Calculations on NdTaO4 [P2/c] with PBEsol yield a formation energy from the elements of -3.27 eV atom⁻¹. Calculations on In4GaSb2As3 [Cm] with r2SCAN yield a formation energy from the elements of -0.31 eV atom⁻¹. With r2SCAN, we obtain for a sheet of MoTe2 [P2_1/m] (1 layer) (remark: doubtful: it includes the strain energy of another functional's geometry) a formation energy from the elements of -0.27 eV atom⁻¹. Calculations on Sr2ZnWO6 [Fm-3m] with PBEsol yield a formation energy from the elements of -2.54 eV atom⁻¹. Calculations on TaSe2 [C2/m] with r2SCAN (remark: doubtful: it includes the strain energy of another functional's geometry) yield a formation energy from the elements of -0.90 eV atom⁻¹. With PBEsol, we obtain for Hf3Sb2S3 [P-62m] a formation energy from the elements of -0.99 eV atom⁻¹. With r2SCAN+D3(BJ)-ATM, we obtain for ordered Sr0.5Ca0.5Zn2P2 [C2/m] a formation energy from the elements of -0.85 eV atom⁻¹. With PET-MAD-S 1.6+D3(BJ) (machine-learned potential), we obtain for ordered In0.5Ga0.5P0.5As0.5 [Pmc2_1] a formation energy from the elements of -0.40 eV atom⁻¹. Calculations on Ag3Cu3Sn2 [Pmm2] with PBE yield a formation energy from the elements of 0.06 eV atom⁻¹. With PBE+D3(BJ), we obtain for a sheet of WMo2S3Se3 [Cm] (1 layer) a formation energy from the elements of -0.72 eV atom⁻¹. With PBEsol, we obtain for AgAlTe2 [I-42d] (remark: doubtful: it includes the strain energy of another functional's geometry) a formation energy from the elements of -0.29 eV atom⁻¹. Calculations on Hg2SO4 [P2/c] with r2SCAN+D3(BJ) yield a formation energy from the elements of -1.10 eV atom⁻¹. Experiment gives it a formation enthalpy of -741.99 kJ/mol (298 K). Calculations on ordered Hf0.25Zr0.25Ti0.5O2 [P2] with MACE-MPA-0 (machine-learned potential) yield a formation energy from the elements of -3.40 eV atom⁻¹. With PBEsol, we obtain for Pd2AuSn2 [P3m1] a formation energy from the elements of -0.42 eV atom⁻¹. With PBE, we obtain for ordered Ga0.5In0.5As0.375P0.125Sb0.5 [P3m1] a formation energy from the elements of -0.19 eV atom⁻¹. With PBE, we obtain for Ti2PdNiSi2 [Pmc21] a formation energy from the elements of -0.84 eV atom⁻¹. Calculations on AgTaO3 [R-3c] with r2SCAN yield a formation energy from the elements of -2.23 eV atom⁻¹. Calculations on MgZn5S2Se3Te [Pm] with MACE-MPA-0 (machine-learned potential) yield a formation energy from the elements of -0.76 eV atom⁻¹. With SCAN, we obtain for monoclinic NaOH [P2_1/m] (remark: doubtful: it includes the strain energy of another functional's geometry) a formation energy from the elements of -1.47 eV atom⁻¹. Measurements on NaOH (α, Cmcm) find a formation enthalpy of -426.6 kJ/mol (298 K). With PBE, we obtain for Mn3Co3AsP2 [P-62m] a formation energy from the elements of -0.48 eV atom⁻¹. With PBEsol, we obtain for CsSbWO6 [Imma] a formation energy from the elements of -1.98 eV atom⁻¹. With PBEsol, we obtain for Mg3ZnSO3 [Amm2] a formation energy from the elements of -1.97 eV atom⁻¹. With PBEsol, we obtain for TiAgAl2 [P4/mmm] a formation energy from the elements of -0.28 eV atom⁻¹. With PBEsol, we obtain for theta-TaN a formation energy from the elements of -1.36 eV atom⁻¹. Measurements on TaN (phase not stated) find a formation enthalpy of -58.2 kcal/mol, or -1.26 eV/atom (298 K). With PBE, we obtain for InTaS2Se2 [P2_1/c] (remark: doubtful: it includes the strain energy of another functional's geometry) a formation energy from the elements of -0.45 eV atom⁻¹. Calculations on A15 Nb3Bi with PET-OMat-S (machine-learned potential) yield a formation energy from the elements of 0.06 eV atom⁻¹. With PBEsol, we obtain for SrLaSn8 [Amm2] a formation energy from the elements of -0.45 eV atom⁻¹. Calculations on a sheet of Ga4Te2SeS [Pm] (1 layer) with PBE+D3(BJ) yield a formation energy from the elements of -0.39 eV atom⁻¹. With MACE-MPA-0 (machine-learned potential), we obtain for Mg2GeSiO6 [R3] a formation energy from the elements of -2.57 eV atom⁻¹. Calculations on B2AsSb [R3m] with PET-OMAD-S (machine-learned potential) yield a formation energy from the elements of 0.23 eV atom⁻¹. Calculations on PbBr2 [P-3m1] with PBE (remark: doubtful: it includes the strain energy of another functional's geometry) yield a formation energy from the elements of -1.02 eV atom⁻¹. Experiment gives PbBr2 (orthorhombic, Pnma) a formation enthalpy of -278.7 kJ/mol (298 K). With MS2, we obtain for B2 CoGa [Pm-3m] (remark: doubtful: it includes the strain energy of another functional's geometry) a formation energy from the elements of -0.30 eV atom⁻¹. As measured, CoGa (Pm-3m) has a formation enthalpy of -71 kJ/mol (B2).